Calculated properties

formula & space group & method & maximum local magnetic moment [μ_B] & volume magnetization μ0M [T] & energy of the lowest non-ferromagnetic order relative to the ferromagnetic state [meV per magnetic atom] \\
\hline
Ti₄O₅ & I4/m, No. 87 & r2SCAN+U & 0.88 & 0.00 & -231 \\